Simulation summary

crystal & system & functional & remark & result \\
\hline
β-Si$_{3}$N$_{4}$(0001) bearing 6.0 NH$_{2}$ groups and 6.0 NH groups per nm² & reaction N-H* + Si2Cl6 → N-SiCl3* + SiHCl3 (first ligand exchange; SiCl3 = trichlorosilyl), 1.50 nm² cell & ωB97M-V//r²SCAN+rVV10 & not checked against measurements; other bonds change too & ΔE$_{ads}$ before reaction (negative if bound) -0.96 eV \\
amorphous SiO$_{2}$ surface with 4.1 OH nm⁻² & etch step (*O)3Si(OH) + HCl(g) → (*O)3SiCl + H2O(g) (HCl replacing OH), at a site where one Si atom starts bonded to O at 1.60, O at 1.63, O at 1.64, O at 1.64 Å, 1.45 nm² cell & RPBE//r²SCAN+rVV10 & not checked against measurements; one patch of a glass that a learned potential made; one site of one small amorphous model; the surface is metastable, as it has a lower form & adsorption energy of the reactant in the initial state, negative when bound -0.03 eV; energy of reaction between the separated reactants and the separated products 0.17 eV; energy of reaction at the most favorable site found, from isolated reactants to desorbed products 0.12 eV; energy of the adsorbed product state with respect to the separated reactants 0.65 eV; desorption energy of the volatile product -0.47 eV \\
bare amorphous InGaZnO4 & etch step *GaCl2 + *O + HCl(g) → *GaCl2-Cl + *O-H (HCl splitting its H-Cl bond; once the site has reacted with 2 HCl), 1.16 nm² cell & RPBE//r²SCAN+rVV10 & not checked against measurements; one patch of a glass that a learned potential made & adsorption energy of the reactant in the initial state, negative when bound -0.32 eV \\
GaF3(01-12) at its fivefold site & ligand transfer F* + Al(CH3)3 → CH3* + AlF(CH3)2, which hands CH3 to a top Ga atom (originally bonded to 5 F), 2.01 nm² cell & rev-vdW-DF2//r²SCAN+rVV10 & not checked against measurements; a ligand has nearly transferred in the adsorbed state & adsorption energy of the reactant in the initial state, negative when bound -2.24 eV \\
clean GaAs(001)-β2(2×4) & reaction In(CH3)3(g) → In(CH3)2* + CH3* (dissociative adsorption) at the two atoms of one dimer (bare As and bare As), the dimer is a top one, 2.55 nm² cell & RPBE//r²SCAN+rVV10 & not checked against measurements & ΔE$_{ads}$ before reaction (negative if bound) 0.21 eV; energy of the product relative to the separated reactants -0.37 eV \\
otherwise passivated Si(001)-(2×1):H surface & reaction SnCl2(g) → SnCl2* (addition to dangling bonds; the Sn atom bridges the two sites) at the two atoms of one dimer (bare Si and bare Si), 2.36 nm² cell & HSE06-D3(BJ)//r²SCAN+rVV10 & not checked against measurements; one of the step's bonds has already formed & pre-reaction adsorption energy (negative = energetically favorable) -1.59 eV \\
(100)-oriented HfF$_{4}$ surface & ligand transfer F* + Hacac → acac* + HF, which hands acac to a top Hf atom (originally bonded to 6 F), 1.52 nm² cell & r²SCAN+rVV10 & not checked against measurements & adsorption energy of the reactant in the initial state, negative when bound -2.10 eV; energy of reaction between the separated reactants and the separated products -1.15 eV; energy of the adsorbed product state with respect to the separated reactants -1.68 eV; desorption energy of the volatile product 0.53 eV; ΔE$_{r}$ between separated reactants and separated products, surface in its lowest-lying structure found -1.25 eV \\
clean Si(001)-2×1 with one C atom at the nearest top-layer site of the same type, not bonded to the site & reaction Si2H6(g) → Si2H5* + H* (dissociative adsorption) at the two atoms of one dimer (bare Si and bare Si), 2.36 nm² cell & rev-vdW-DF2//r²SCAN+rVV10 & not checked against measurements & ΔE$_{ads}$ before reaction (negative if bound) -0.58 eV; energy of the product relative to the separated reactants -2.28 eV \\
clean (111) surface of Rh & reaction MoCl5 → MoCl4* + Cl* (dissociative adsorption), 0.99 nm² cell & r²SCAN+rVV10 & not checked against measurements; r2SCAN+rVV10's magnetism here may be an artefact & ΔE$_{ads}$ before reaction (negative if bound) -5.09 eV; energy of the product relative to the separated reactants -5.28 eV; energy of the product at the best site found, relative to the separated reactants -5.44 eV \\
H-covered 2×2 InP(001) surface & reaction Zn(C2H5)2(g) + H* → ZnC2H5* + C2H6(g) (exchange with a surface group; the molecule's C atom bonds to the surface group's H atom, and the rest of the molecule stays on the surface) at a surface P atom, one H on each dimer, 1.39 nm² cell & r²SCAN+rVV10 & not checked against measurements & ΔE$_{ads}$ before reaction (negative if bound) -0.80 eV; E(separated products) − E(separated reactants) -1.36 eV; pre-desorption reaction energy, from separated reactants to adsorbed products -1.65 eV; desorption energy of the gas-phase product 0.29 eV \\
hydroxylated HfO$_{2}$ (monoclinic) (001), 7.6 bridging OH/nm^2 & reaction O-H* + Hf(NMe2)4 → O-Hf(NMe2)3* + HNMe2 (first ligand exchange), 1.06 nm² cell & HSE06-D3(BJ)//r²SCAN+rVV10 & not checked against measurements & ΔE$_{ads}$ before reaction (negative if bound) -2.50 eV; E(separated products) − E(separated reactants) -2.51 eV; energy of reaction from isolated reactants to isolated products, at the best site identified -3.01 eV; pre-desorption reaction energy, from separated reactants to adsorbed products -2.68 eV; desorption energy of the gas-phase product 0.17 eV \\
surface-fluorinated bixbyite In$_{2}$O$_{3}$(111) (F coverage: 3.4 atoms/nm²) & ligand transfer F* + SOCl2 → Cl* + SOFCl, which hands Cl to a top In atom (originally bonded to 3 O and 3 F), 1.78 nm² cell & r²SCAN+rVV10 & not checked against measurements & adsorption energy of the reactant in the initial state, negative when bound -0.99 eV; energy of the adsorbed product state with respect to the separated reactants 0.21 eV; ΔE$_{r}$ between separated reactants and separated products, surface in its lowest-lying structure found -0.44 eV \\
hydroxylated anatase TiO$_{2}$(001) with 4.7 terminal OH/nm² & reaction O-H* + ZnEt2 → O-ZnEt* + C2H6 (first ligand exchange), 1.28 nm² cell & RPBE//r²SCAN+rVV10 & not checked against measurements & ΔE$_{ads}$ before reaction (negative if bound) 0.35 eV; E(separated products) − E(separated reactants) -1.27 eV; pre-desorption reaction energy, from separated reactants to adsorbed products -0.99 eV; desorption energy of the gas-phase product -0.28 eV \\
hydroxylated α-Al2O3(0001), with 5.1 terminal OH and 5.1 bridging OH per nm² & reaction O-H* + HfCl4 → O-HfCl3* + HCl (first ligand exchange), 1.37 nm² cell & rev-vdW-DF2//r²SCAN+rVV10 & not checked against measurements; includes a rearrangement of the surface; other bonds change too & pre-reaction adsorption energy (negative = energetically favorable) -1.83 eV \\
clean Si(001)-2×1, with one Sn atom in the nearest like top site that isn't bonded to the site & reaction PH3(g) → PH2* + H* (dissociative adsorption) at the two atoms of one dimer (bare Si and bare Si), 2.36 nm² cell & r²SCAN+rVV10 & not checked against measurements; the adsorbed state is at another site & ΔE$_{ads}$ before reaction (negative if bound) -1.43 eV \\
hydrogen-terminated GaN(0001) surface & reaction Mg(C5H5)2(g) + H* → MgC5H5* + C5H6(g) (exchange with a surface group; the molecule's C atom bonds to the surface group's H atom, and the rest of the molecule stays on the surface) at a surface Ga atom, H on three top atoms in four, 1.05 nm² cell & HSE06-D3(BJ)//r²SCAN+rVV10 & not checked against measurements; other bonds change too & ΔE$_{ads}$ before reaction (negative if bound) -1.31 eV; E(separated products) − E(separated reactants) 0.65 eV; pre-desorption reaction energy, from separated reactants to adsorbed products -0.21 eV; desorption energy of the gas-phase product 0.85 eV \\
fluorinated β-Ga$_{2}$O$_{3}$(010) with 11.6×10¹⁴ F/cm² & ligand transfer F* + AlH(CH3)2 → H* + AlF(CH3)2, which hands H to a top Ga atom (originally bonded to 3 F and 2 O), 1.37 nm² cell & HSE06-D3(BJ)//r²SCAN+rVV10 & not checked against measurements; the surface is metastable, as it has a lower form & adsorption energy of the reactant in the initial state, negative when bound -2.75 eV; energy of reaction between the separated reactants and the separated products -1.29 eV; energy of the adsorbed product state with respect to the separated reactants -2.43 eV; desorption energy of the volatile product 1.14 eV \\
Si(001)-(2×1) with H on the surrounding sites and one As atom in the nearest non-bonded equivalent top-layer site & reaction Ge2H6(g) → GeH3* + GeH3* (dissociative adsorption) at the two atoms of one dimer (bare Si and bare Si), no H on As, 2.36 nm² cell & RPBE//r²SCAN+rVV10 & not checked against measurements & ΔE$_{ads}$ before reaction (negative if bound) 0.21 eV; energy of the product relative to the separated reactants -1.88 eV \\
H-terminated Si(001)-(2×1) & reaction AsH3(g) + H* → AsH2* + H2(g) (exchange with a surface group; the two bonds swap partners) at a surface Ge atom next to Ge, 2.36 nm² cell & ωB97M-V//r²SCAN+rVV10 with a CCSD(T) cluster correction & not checked against measurements & ΔE$_{ads}$ before reaction (negative if bound) -0.24 eV; E(separated products) − E(separated reactants) -0.49 eV; pre-desorption reaction energy, from separated reactants to adsorbed products -0.54 eV; desorption energy of the gas-phase product 0.06 eV \\
β-ZrF4(-111) & ligand transfer F* + BCl3 → Cl* + BFCl2, which hands Cl to a top Zr atom (originally bonded to 6 F), 1.80 nm² cell & HSE06-D3(BJ)//r²SCAN+rVV10 & not checked against measurements & adsorption energy of the reactant in the initial state, negative when bound -0.53 eV; energy of reaction between the separated reactants and the separated products -0.35 eV; energy of the adsorbed product state with respect to the separated reactants -0.79 eV; desorption energy of the volatile product 0.44 eV \\